First-principles data

c-zirconium(IV) nitride, (110) in-plane biaxial strain of +1%
functional: PET-OMat-S (machine-learned potential)
remark: without LO-TO splitting
top optical phonon: 631 cm-1

CaNiPb (space group P4/nmm)
functional: WC
remark: without LO-TO splitting
top optical phonon: 187 cm-1

Sn₂O₃ (tin sesquioxide) (space group P2₁/c), lattice fixed to that of Pb₂O₃
functional: DFT-r2SCAN
remark: without LO-TO splitting
top optical phonon: 568 cm-1

HgYAuGa (space group F-43m)
functional: DFT-PBEsol
remark: without LO-TO splitting
top optical phonon: 162 cm-1

spinel cadmium indate, (111) in-plane biaxial strain of -1.2%
functional: DFT-PBEsol
remark: without LO-TO splitting
top optical phonon: 593 cm-1

CuAlTe₂ (copper aluminum ditelluride) (space group R3m), uniaxial strain ε = +1.5% along [1-100]
functional: DFT-r2SCAN
remark: without LO-TO splitting
top optical phonon: 371 cm-1

ZnP2 (space group Pna21)
functional: DFT-PBEsol
remark: without LO-TO splitting
top optical phonon: 468 cm-1

Sr₂PdGa₃ (space group P-6m2)
functional: SevenNet-0 (machine-learned potential)
remark: without LO-TO splitting
top optical phonon: 182 cm-1